Computed values

When HBr on the Si/Ti-terminated C54 TiSi$_{2}$(131) surface (a < b < c setting) is calculated with detailed balance with unit sticking on RPBE//rev-vdW-DF2 (remark: the same calculation in rev-vdW-DF2 missed its lab check on binding energies; some starts fell apart, so it may be short-lived), the common logarithm of the desorption rate coefficient k$_{des}$ in s⁻¹ at 200 °C is 12.3, the common logarithm of the desorption rate coefficient k$_{des}$ in s⁻¹ at 300 °C is 12.6 and the common logarithm of the desorption rate coefficient k$_{des}$ in s⁻¹ at 400 °C is 12.8. When the Si$_\text{Al}$-O$_\text{i}$ associate in alpha-aluminum oxide (charge -3, C1 symmetry, local vibrational mode: the only one found about its light atoms, mostly of atoms other than the defect's Si and O) is calculated with PBEsol at r2SCAN's lattice (remark: its lab check passed, but had no case like this; may depend on the cell's size and k-points), the vibrational frequency in the harmonic approximation is 928 cm⁻¹. When atomic H adsorbed on Al/Co-terminated CoAl(110) precovered with 6.6 Cl per nm² (0.91 nm² cell) is calculated with rev-vdW-DF2, the net charge of the adsorbed species by Bader analysis is -0.46 e, the change in surface work function after adsorption is -0.01 eV and the maximum harmonic vibrational wavenumber of the adsorbate is 1259 cm⁻¹. When a Zn atom (bonded to 4 O; 2.14 Å from the defect) at an O vacancy (charge 0; the missing O was bonded to 2 Ga and 1 Zn; nearest metals Ga at 1.4 Å, Ga at 1.7 Å, Zn at 2.1 Å, Ga at 3.5 Å and Ga at 3.8 Å) in a-Ga-Zn-O (cation ratio Ga:Zn = 2:1) is calculated with r²SCAN (remark: not checked against measurements; a learned potential made the glass; with the core hole its sign may differ), the Zn 1s binding energy shift without final-state effects, relative to the Zn average in the defect-free film is 0.39 eV and the initial-state Zn 1s core-level binding energy shift relative to the same atom in the defect-free structure is 0.47 eV. When the elementary step NH$_{3}$* → NH$_{2}$* + H* on I-covered Mo(110) with 6.2 preadsorbed I atoms per nm² (1.12 nm² cell) is calculated with rev-vdW-DF2 (remark: this method missed its lab check on clean surfaces' barriers), the activation energy (E$_{a}$) relative to the adsorbed reactant state is 1.00 eV, the transition-state energy relative to the separately adsorbed products is 1.57 eV and the coverage-induced shift of the transition-state energy from its clean-surface value, both relative to the gas phase is 0.47 eV. When the Va$_\text{Ti}$ defect in antiferrodistortive STO (net spin 1 μB at charge -3 and 0 μB at charge -4) is calculated with DD-r2SCAN (remark: one charge is never the lowest (negative U); depends on the cell's size; may include a distortion of the host itself; such values missed their lab check), the effective phonon frequency ħΩ for charge state -3 in the -3/-4 configuration coordinate diagram is 31 meV, the lattice relaxation energy in charge state -4, starting from the relaxed structure of charge state -3 is 1.76 eV, the mean number of phonons emitted (Huang–Rhys factor) on relaxing in charge state -4 from the charge -3 geometry is 46, the effective phonon frequency ħΩ for charge state -4 in the -3/-4 configuration coordinate diagram is 34 meV and the emission linewidth at 0 K for electron capture by the -3 charge state is 0.64 eV. We ran HSE06 on an N atom (bonded to 2 Si at 1.60 to 1.64 Å with an angle of 131°; 1.8 Å from the defect's centre; 3.7 Å into the amorphous Si3N4 from the interface at the N face (000-1) of Al0.25Ga0.75N) at an N vacancy (charge -1; 2.3 Å into the amorphous Si3N4 from the interface at the N face (000-1) of Al0.25Ga0.75N) in a stack of Si3N4 on the polar faces of Al0.25Ga0.75N (remark: one small model of the interface; includes a wider rearrangement of the stack; a bond of the stack has broken; a lower structure may be missing) and found that its ground-state IAO charge of N is -1.18 e. We ran PBEsol on HSE06 geometries on the Co$_\text{Si}$ defect in zinc-blende Si$_{0.5}$Ge$_{0.5}$ (an ordered alloy, charge -2, spin 3/2, about Td symmetry, nucleus: Si with 4 Ge at 2.39 to 2.40 Å, 7.86 Å from the atom with the most spin, mean of 12 alike) and found that its Voronoi atomic spin population ρ is 0.012 electrons. We ran r2SCAN+rVV10 on perovskite BaTiO$_{3}$ with 1 Ba replaced by La and 1 Ti by Ga in a supercell of 8 formula units (one quasi-random cell, stress-free, space group R3m) (remark: not checked against measurements) and found that its average length of the bonds to gallium is 2.030 Å, its minimum bond length around Ga is 2.022 Å, its effective CN of Ga atoms is 6, its maximum Ga displacement from the ideal position is 0.05 Å and its maximum O displacement from the ideal position is 0.09 Å. When fcc Ag Σ11 (113)[1$\bar{1}$0] symmetric tilt grain boundary containing Cl solute (one solute atom per 0.70 nm²) is calculated with r²SCAN (remark: not checked against measurements), the energy change on moving the solute from a substitutional site in bulk Ag to the free-surface site where cleavage leaves it is -1.85 eV. We ran DLPNO-CCSD(T)/CBS//B3LYP-D4 plus ωB97M-V/SMD solvation on acid hydrolysis of the Si–N bond in the silicon nitride cluster model Si(NH$_{2}$)$_{3}$-NH$_{2}$ by H$_{3}$O⁺ in aqueous solution (2 further explicit waters, etchant at 1 mol/L, associative path) (remark: this method missed its lab check) and found that its Gibbs free energy of association of the separated reactants into the reactant complex at 25 °C is -34.8 kJ mol⁻¹, its ΔG‡(TS1) vs. separated reactants (Si–O formation, 25 °C) is -18.8 kJ mol⁻¹, its ΔG(INT1, adduct) at 25 °C relative to separated reactants is -31.9 kJ mol⁻¹, its free energy at 25 °C of the second activated complex (3 hydrogen transfers) relative to the sum of the individual reactant free energies is -16.0 kJ mol⁻¹, its relative free energy at 25 °C of the adduct formed as the second intermediate, with the sum of the isolated reactants set to zero is -106.3 kJ mol⁻¹ and its ΔG(TS3, Si–N cleavage) vs. separated reactants at 25 °C is -66.9 kJ mol⁻¹. We ran ωB97X-D3(BJ) on gaseous NbF5(NCMe) (name: (acetonitrile)pentafluoroniobium) and found that its maximum F–Nb–N valence angle is 180 deg. We ran PBEsol ΔSCF on r2SCAN+rVV10 geometries on a C atom (bonded to 2 H, C and P) of intact adsorbed BuPO3H2 on clean Ru(0001) (coverage 0.63 per nm²) (remark: its lab check passed, but had no case like this) and found that its C 1s binding energy (referenced to the Fermi level, calibrated to one measured line) is 284.93 eV. In experiments on Si (Fd-3m), the defect level above the valence band is 0.55 eV (for Cd, double acceptor, singly charged level) and the defect level below the conduction band is 0.45 eV (for Cd, double acceptor, doubly charged level). When the Cd$_\text{Si}$ defect in silicon (Si) (net spin 1 μB at charge -1 and 0 μB at charge -2) is calculated with HSE06, the charge-state transition level (-/2-) referenced to the VBM is 0.81 eV and the charge-state transition level (-/2-) under the CBM is 0.33 eV. We ran DD-PBE0 on HSE06 geometries on N on O's site next to Y on Zr's site in ZrSiO4 (I41/amd) (charge 0, spin 1, about Cs symmetry, nucleus: Si with 3 O at 1.58 to 1.60 Å and 1 N at 1.78 Å, 1.78 Å from the atom with the most spin) and found that its Voronoi atomic spin population ρ is 0.001 electrons. We ran r2SCAN+rVV10 on the band of the symmetric Ir-O stretch of OH bonded to two Ir (one mode per cell) at the reacting site after the step H2O → OH* + H* (H2O dissociates at a bond to H) on clean Ir(111) (1.0 nm² cell) (remark: such values missed their lab check in r2SCAN+rVV10; the product may have lower forms) and found that its vibrational frequency in the harmonic approximation is 443 cm⁻¹ and its vibrational wavenumber in the harmonic approximation with hydrogen exchanged for deuterium is 436 cm⁻¹. We ran LDA on Ga,V co-doped antipolar orthorhombic Pbca ZrO$_{2}$ with 6.25% Ga and 6.25% V on the cation sites (stress-free, one quasi-random Zr28Ga2V2O64 cell) (remark: not checked against measurements) and found that its smallest pseudocubic lattice constant is 4.944 Å, its second-longest pseudocubic lattice parameter is 5.004 Å and its longest pseudocubic lattice parameter is 5.168 Å. When a C atom (in C7H11HfO2; bonded to H, 2 C and Hf; one of 4 alike) of the adsorbed product of the step O-Hf(MeCp)2(OMe)* + H2O → O-Hf(MeCp)(OH)(OMe)* + MeCpH (earlier: Hf(MeCp)2Me(OMe) binds at O-H and loses Me as CH4) on α-cristobalite SiO$_{2}$(101) slab with single (Q3) silanols at a coverage of 4.9 nm⁻² (coverage 0.61 per nm²) is calculated with HSE06 ΔSCF on r2SCAN+rVV10 geometries (remark: not checked against measurements; the product may have lower forms), the core-level C 1s binding-energy shift (relative to C bonded to H, 2 C and Hf in gaseous Hf(MeCp)2Me(OMe), a mean over 4 such atoms) is 0.68 eV. We ran HSE06 on oxygen interstitial near the heterointerface of an amorphous HfO$_{2}$ film on amorphous Al$_{2}$O$_{3}$ (0.9 Å into the amorphous Al2O3 from interface 2, bonded to 2 O at charge +2, bonded to 2 Al + 2 Hf at charge -2) (remark: one site in one model; its depth differs with its charge) and found that its total spin moment in charge state +2 is 0.00 Bohr magnetons, its nearest-neighbor distance of the O atom, to O, charge state +2 is 1.402 Å and its IAO charge of the O atom, charge state +2 is 0.02 e. We ran r²SCAN on the bound I–vacancy pair, with the vacancy on the Ru site, in ruthenium aluminide (RuAl) (Pm$\bar{3}$m) (I next to 7 Ru and 7 Al, one Al atom moved from its own site to a site of Ru) (remark: not checked against measurements; the lowest interstitial has a host atom off its site, which may take a high barrier to reach; the small cell strains the interstitial, raising its energy) and found that its binding energy of interstitial iodine to the vacancy excluding ZPE (positive for attraction) is 6.26 eV and its binding energy E$_{b}$ between the vacancy and the I interstitial (zero-point vibrations included, positive if binding is favourable) is 6.26 eV. When W-site Sb in amorphous Ni$_{55}$W$_{45}$ (mean over sites) is calculated with r²SCAN (remark: not checked against measurements; a learned potential made the glass; only 1 site gave a value; sites were chosen for an easy hop of the host's atom), the migration barrier into a neighboring W vacancy is 0.28 eV. We ran PBEsol on r2SCAN geometries on Hf impurity in RuTi (Pm$\bar{3}$m) (rich limits set by the pure elements or spontaneous vacancies, ignoring other compounds) (remark: the same calculation in r2SCAN missed its lab check) and found that its Ru-rich equilibrium activation enthalpy of diffusion via V_Ti, with its most stable site as the zero of energy is 4.81 eV and its Q (V_Ti mechanism, equilibrium, Ti-rich, from the most stable site) is 6.32 eV. When tetragonal P42/nmc HfO$_{2}$ with La substituting 12.5% of the cation sites and charge-compensating vacancies on 3.12% of the O sites (clamped to the polar phase's (001) plane at +2% biaxial strain, in its own lowest orientation, one quasi-random Hf28La4O62 cell) is calculated with LDA (remark: not checked against measurements; the tetragonal cell is distorted, and is tetragonal only on average), the smallest pseudocubic lattice constant is 5.017 Å, the second-longest pseudocubic lattice parameter is 5.150 Å and the longest pseudocubic lattice parameter is 5.315 Å. We ran RPBE on rescaled r2SCAN geometries on a pair of substitutional Ni and Cl atoms on the Cu sublattice of copper (Cu) (Fm$\bar{3}$m) (108-site supercell, 4.41 Å apart, on lattice sites 4.37 Å apart, sharing 2 host neighbours) (remark: the same calculation in r2SCAN missed its lab check on indium's pairs in Cu and Ag) and found that its E$_{b}$ (positive if bound) is 0.009 eV. We ran HSE06 on r2SCAN geometries on a Ga atom (bonded to 4 O; 2.86 Å from the defect) at interstitial H (charge +1; as a hydroxyl; nearest metals Ga at 2.3 Å, Ga at 2.5 Å, Ga at 2.5 Å, Ga at 2.9 Å and Zn at 3.0 Å) in amorphous phase of In-Ga-Zn-O with 2:3:1 cation stoichiometry (remark: such values missed their lab check; a learned potential made the glass; includes a lasting rearrangement of the glass) and found that its NQCC C_Q for Ga-71 is -25.8 MHz. We ran r²SCAN on the N$_\text{O}$-Va$_\text{La}$ associate in rhombohedral LAO (in its lowest form at each charge) (remark: rough, as the host's stress is far from linear; not checked against measurements) and found that its relaxation volume ΔV$_{rel}$ of the -3 charge state, Fermi energy at the valence band edge is 2.6 Å^3 and its trace of the relaxation volume tensor for q = -3, E$_{F}$ at the CBM is 5.4 Å^3. When the homogeneous gas-phase protolytic reaction between Pt(CH$_{3}$O)F$_{5}$ and CH$_{3}$OH producing Pt(CH$_{3}$O)$_{2}$F$_{4}$ and HF is calculated with transition-state theory with Eckart tunneling on ωB97M-V//ωB97X-D3(BJ) (remark: this method missed its lab check on rates; a species has a lower, rearranged form; one step's saddle wasn't found in DFT; overstated, as the saddle lies below the reactants; strong spin-orbit coupling is left out), the log10 of the reaction efficiency k/k$_{coll}$ at 100 °C in the high-pressure limit is -2.9, the log10 of the reaction efficiency k/k$_{coll}$ at 200 °C in the high-pressure limit is -3.3, the log10 of the reaction efficiency k/k$_{coll}$ at 300 °C in the high-pressure limit is -3.5 and the log10 of the reaction efficiency k/k$_{coll}$ at 400 °C in the high-pressure limit is -3.6. We ran r2SCAN+rVV10 on iron-doped wurtzite AlN (8.33% of cation sites) (stress-free, one quasi-random Al44Fe4N48 cell) (remark: this method missed its lab check) and found that its k_t² is 6.1 %. We ran PW6B95-D3(BJ)//ωB97X-D3(BJ) on the gas-phase formation of TaH$_{3}$Cl$_{2}$ and AlH$_{2}$Cl from TaH$_{2}$Cl$_{3}$ and AlH$_{3}$ via ligand exchange (remark: not checked against measurements) and found that its Δ$_{r}$H(298 K) is -8.5 kJ mol⁻¹. When gaseous GeH(GeH3) (name: (germyl)hydridogermanium) is calculated with binary-encounter-Bethe (BEB) theory on Hartree-Fock orbitals with an ωB97M-V threshold (remark: this method missed its lab check), the maximum total electron-impact ionization cross section is 9.45 Å². When an O atom (neighbours Ga at 1.75 Å (which has 4 O), Ga at 1.82 Å (3 O); 2.9 Å from the defect) at an O vacancy holding one H (charge -1; as H on metal; the missing O was bonded to 3 Ga; nearest metals Ga at 1.9 Å, Ga at 1.9 Å, Ga at 2.0 Å, Ga at 2.6 Å and Ga at 3.2 Å) in amorphous Ga$_{2}$O$_{3}$ (a-Ga$_{2}$O$_{3}$) is calculated with HSE06 on r2SCAN geometries (remark: such values missed their lab check; a learned potential made the glass; metals trap two of the electrons; the sign means little, as η is near 1), the ¹⁷O quadrupole coupling C_Q (eQV_zz/h) is -5.30 MHz and the η$_{Q}$ is 0.93. When an O atom (bonded to 4 Zn; 3.19 Å from the defect) at an O vacancy holding two H (charge +2; as one H on metal and a hydroxyl; the missing O was bonded to 2 In and 2 Zn; nearest metals Zn at 1.9 Å, Zn at 1.9 Å, In at 2.6 Å, In at 2.9 Å and Zn at 3.3 Å) in a-In-Zn-O (cation ratio In:Zn = 1:5) is calculated with LAK on r2SCAN geometries (remark: such values missed their lab check; a learned potential made the glass), the ¹⁷O quadrupole coupling C_Q (eQV_zz/h) is -1.08 MHz.